r2SCAN+rVV10 predicts that orthorhombic CaTi2O5 in Pmmn, no. 59 has a calculated electronic band gap of 3.53 eV. r2SCAN gives tetragonal NaAu4In2 in I4/mmm, no. 139 an enthalpy of formation of -0.27 eV atom⁻¹. r2SCAN gives orthorhombic Y2HfN2 in Immm, no. 71 a net magnetization of 0.00 μ_B/atom. optB86b-vdW gives rhombohedral CaGeTe2 in R-3m, no. 166 an enthalpy of formation of -0.84 eV atom⁻¹. r2SCAN, harmonic predicts that orthorhombic Hf2ZrN4 in Cmcm, no. 63 has a min. optical phonon freq. at Γ (DFT-r2SCAN, neg. if imag.) of 47 cm-1, a r2SCAN frequency of the highest-lying Γ phonon before the LO-TO correction of 718 cm-1, an ω_min at cell-doubling q-points (r2SCAN, negative if imaginary) of 36 cm-1, a largest imaginary phonon frequency (r2SCAN, given as negative, 0 if none) of 0 cm-1, a max. phonon freq. (r2SCAN) of 736 cm-1 and a ⟨ωph⟩ (r2SCAN) of 362 cm-1. r2SCAN+U predicts that triclinic BiCoO(AsO4) in P-1, no. 2 has a largest site-resolved magnetic moment of 2.60 μB, a volume magnetization μ0M of 0.00 T and an energy change from FM to the most stable non-FM ordering of -4 meV per magnetic atom. a fit to the RPA's screening (on r2SCAN's bands) gives trigonal AlGeP in P3m1, no. 156 a screening parameter μ of 1.20 Å⁻¹. HSE06 with spin-orbit coupling predicts that ScSbS3 in P21/m has a difference between the direct and fundamental band gaps (HSE06+SOC) of 0.38 eV and a SOC-induced band gap narrowing (HSE06) of 0.02 eV. r2SCAN, from the Fermi surface gives cubic ordered Hf0.25Zr0.75N in Pm-3m, no. 221 a ⟨ħω_p⟩ of 8.80 eV. Boltzmann equation in r2SCAN+rVV10 predicts that orthorhombic CdBe2Se3 in Cmc2_1, no. 36 (temperature: 300) has a mean κ_lat at room temperature obtained by solving the phonon Boltzmann equation with r2SCAN force constants of 11.05 W/mK, a lowest directional κL at room temperature (r2SCAN, phonon BTE) of 9.88 W/mK, a highest-to-lowest directional ratio of lattice thermal conductivity κl at room temperature obtained by solving the BTE with r2SCAN force constants of 1.25, a r2SCAN BTE mode-averaged phonon linewidth normalized by frequency at room temperature of 0.70 % and a ratio of coherence conductivity κc to total lattice thermal conductivity κL at room temperature (BTE with the r2SCAN functional) of 1.31 %. r2SCAN, for the best-conducting or the mean polarisation gives Ca3Rh2Bi3 in Cmcm (remark: above a zero of ε1 at 1.55 eV that is too damped to count) a lowest plasmon energy ħω_p (highest-conductivity or averaged polarization) of 12.46 eV. HSE06 gives tetragonal Cu2CdO4 in I4_1/a, no. 88 a calculated minimum direct band gap of 1.76 eV. r2SCAN+rVV10 predicts that epsilon-InSe in P-6m2, no. 187 has an enthalpy of formation of -0.65 eV atom⁻¹. When InSe (phase not stated) is measured, the formation enthalpy is -28 kcal/mol (298 K). r2SCAN gives rhombohedral Bi6MoO12 in R-3, no. 148 a calculated electronic band gap of 2.02 eV. Meep, on r2SCAN gives cubic Fe5Co3 in Im-3m, no. 229 a wire-grid polarisation extinction ratio for 365 nm light of 36.1 dB and a wire-grid transmittance T at λ = 365 nm of 66 %. r2SCAN gives hexagonal Hf2Sn in P6_3/mmc, no. 194 a crystallographic density Dx of 12.35 g/cm^3, an energy relative to the most stable decomposition products of 65 meV atom⁻¹, a cohesive energy of 5.65 eV atom⁻¹ and a DOS at EF of 0.30 per eV per atom. r2SCAN+rVV10 gives the (10-14) facet of rhombohedral PrSmS3 in R-3, no. 148 a surface energy σ of 0.84 J/m². r2SCAN+rVV10 gives the (023) facet of orthorhombic YSc2Te in Cmcm, no. 63 a WF of 3.33 eV. r2SCAN predicts that orthorhombic Ti2ZnN in Cmcm, no. 63 has a crystallographic density Dx of 5.77 g/cm^3, an energy relative to the most stable decomposition products of -8 meV atom⁻¹, a cohesive energy of 5.08 eV atom⁻¹ and a DOS at EF of 0.52 per eV per atom. r2SCAN predicts that HoCd2 in P6/mmm has a shear modulus G of 36 GPa and a Young's modulus (Y) of 90 GPa. r2SCAN predicts that the (11-20) facet of rhombohedral HgGa4Sb4Te in R3m, no. 160 has a surface energy σ of 0.45 J/m². Boltzmann equation in the hybrid HSE06 predicts that rhombohedral La3MoO6 in R-3, no. 148 (remark: without scattering by spins) has a lattice thermal conductivity anisotropy ratio κ_max/κ_min at room temperature (BTE, HSE06) of 1.48, a lowest directional lattice thermal conductivity at room temperature from the Boltzmann transport equation with HSE06 of 4.94 W/mK and a HSE06 lattice thermal conductivity κ_lat at room temperature, averaged over x, y and z of 6.52 W/mK. r2SCAN gives tetragonal ZnBeSe2 in I-42d, no. 122 (temperature: 300, carriers: holes, doping: 19) a polar phonon effective energy ħω_eff of 37 meV and a longitudinal modulus used as AMSET input of 127 GPa. r2SCAN gives orthorhombic Sc4ON3 in Cmmm, no. 65 a root-mean-square Fermi speed ⟨v_F²⟩^(1/2) of 7.71 10⁵ m/s, an intraband plasma frequency for a-axis polarisation of 4.76 eV, an intraband plasma frequency for b-axis polarisation of 4.78 eV and a plasma frequency along the c axis of 4.89 eV.